{"compound": "monoclinic bismuth antimonate", "method": "DFT-PBE", "formation energy [eV/atom]": -1.3}
{"compound": "monoclinic ordered Cd₀.₅Hg₀.₅S", "space_group": "Cm, monoclinic", "method": "PET-OMat-S (machine-learned potential)", "formation energy [eV/atom]": -0.4}
{"compound": "orthorhombic MoCrB₄", "space_group": "Immm, orthorhombic", "method": "DFT-PBEsol", "formation energy [eV/atom]": -0.3}
{"compound": "tetragonal Al₂NiTa", "space_group": "I4̄m2, tetragonal", "method": "DFT-PBE", "remark": "doubtful: it includes the strain energy of another functional's geometry", "formation energy [eV/atom]": -0.2}
{"compound": "monoclinic titanium trisulfide", "space_group": "P2₁/m, monoclinic", "method": "PBE+D3(BJ)", "formation energy [eV/atom]": -1.1}
{"compound": "Ge2BiSb3Te8", "space_group": "Cm", "method": "r2SCAN+rVV10", "remark": "doubtful: it includes the strain energy of another functional's geometry", "formation energy [eV/atom]": -0.1}
{"compound": "orthorhombic ordered AlP₀.₂Sb₀.₈", "space_group": "Imm2, orthorhombic", "method": "PET-OMat-S (machine-learned potential)", "formation energy [eV/atom]": -0.2}
{"compound": "monoclinic molybdenum diselenide", "space_group": "P2₁/m, monoclinic", "method": "SCAN", "remark": "doubtful: it includes the strain energy of another functional's geometry", "formation energy [eV/atom]": -0.6, "measured": "MoSe2 (P63/mmc): formation enthalpy = -234.4 kJ/mol (298 K, fluorine combustion calorimetry)"}
{"compound": "orthorhombic WTaO₄", "space_group": "Cmmm, orthorhombic", "method": "DFT-PBE", "formation energy [eV/atom]": -2.2}
{"compound": "Co3Ge2S2", "space_group": "R-3m", "method": "DFT-PBEsol", "formation energy [eV/atom]": -0.4}
{"compound": "orthorhombic TaTiGe₂Si₂", "space_group": "F222, orthorhombic", "method": "DFT-PBEsol", "formation energy [eV/atom]": -0.5}
{"compound": "orthorhombic InScYN₃", "space_group": "Imm2, orthorhombic", "method": "PET-OMAD-S (machine-learned potential)", "formation energy [eV/atom]": -1.2}
{"compound": "tetragonal ordered Sn₀.₂₅Si₀.₂₅Ge₀.₅", "space_group": "I4̄2d, tetragonal", "method": "LAK", "formation energy [eV/atom]": 0.1}
{"compound": "tetragonal Nb₂Se₈I", "space_group": "I422, tetragonal", "method": "DFT (r2SCAN)", "remark": "doubtful: it includes the strain energy of another functional's geometry", "formation energy [eV/atom]": -0.7}
{"compound": "TiVSi4", "space_group": "P2/c", "method": "MACE-MPA-0 (machine-learned potential)", "formation energy [eV/atom]": -0.5}
{"compound": "orthorhombic ordered Mg₂Al₀.₅In₀.₅B₆", "space_group": "Immm, orthorhombic", "method": "DFT (LDA)", "remark": "doubtful: it includes the strain energy of another functional's geometry", "formation energy [eV/atom]": 0.0}
{"compound": "monoclinic HfWSe₄", "space_group": "Cm, monoclinic", "system": "2D sheet, 1-layer", "method": "DFT (LDA)", "remark": "doubtful: it includes the strain energy of another functional's geometry", "formation energy [eV/atom]": -0.7}
{"compound": "monoclinic Lu₂LaCs₃S₆", "space_group": "C2/m, monoclinic", "method": "DFT-PBEsol", "formation energy [eV/atom]": -1.9}
{"compound": "PtSn4", "space_group": "Ccce", "method": "DFT-PBEsol", "formation energy [eV/atom]": -0.3}
{"compound": "hexagonal molybdenum phosphide", "space_group": "P6̄m2, hexagonal", "method": "DFT-PBEsol", "remark": "doubtful: it includes the strain energy of another functional's geometry", "formation energy [eV/atom]": -0.7}
{"compound": "monoclinic ordered PbS₀.₅Se₀.₂₅Te₀.₂₅", "space_group": "C2/m, monoclinic", "method": "revTPSS", "formation energy [eV/atom]": -0.5}
{"compound": "HfZrCN", "space_group": "P4/mmm", "method": "DFT-PBE", "formation energy [eV/atom]": -1.4}
{"compound": "orthorhombic PdPtSi₂", "space_group": "Pmc2₁, orthorhombic", "method": "MACE-MPA-0 (machine-learned potential)", "formation energy [eV/atom]": -0.6}
{"compound": "rhombohedral GeSb₂STe₃", "space_group": "R3m, rhombohedral", "system": "2D sheet, 1-layer", "method": "rev-vdW-DF2", "formation energy [eV/atom]": -0.1}
{"compound": "cubic ordered Ba₀.₅Sr₀.₅Hf₀.₅Zr₀.₅O₃", "space_group": "F4̄3m, cubic", "method": "MACE-MPA-0 (machine-learned potential)", "formation energy [eV/atom]": -3.4}
{"compound": "monoclinic dysprosium niobate", "space_group": "P2/c, monoclinic", "method": "MACE-MPA-0 (machine-learned potential)", "formation energy [eV/atom]": -3.3}
{"compound": "monoclinic SnZrHf₂Sr₄O₁₂", "space_group": "P2/m, monoclinic", "method": "DFT-PBE", "remark": "doubtful: it includes the strain energy of another functional's geometry", "formation energy [eV/atom]": -3.0}
{"compound": "Co4NiSi10", "space_group": "R-3m", "method": "DFT (LDA)", "formation energy [eV/atom]": -0.6}
{"compound": "tetragonal SnTiBa₂O₆", "space_group": "P4/mmm, tetragonal", "method": "DFT-PBEsol", "formation energy [eV/atom]": -2.8}
{"compound": "triclinic ordered CsGeICl₀.₅Br₁.₅", "space_group": "P1, triclinic", "method": "PET-OMat-S+D3(BJ) (machine-learned potential)", "formation energy [eV/atom]": -1.3}
{"compound": "hexagonal ordered NiSe₀.₅S₀.₅", "space_group": "P6̄m2, hexagonal", "method": "RPBE", "remark": "doubtful: it includes the strain energy of another functional's geometry", "formation energy [eV/atom]": -0.1}
{"compound": "stannite copper cadmium germanium selenide", "method": "DFT-PBE", "remark": "doubtful: it includes the strain energy of another functional's geometry", "formation energy [eV/atom]": -0.3}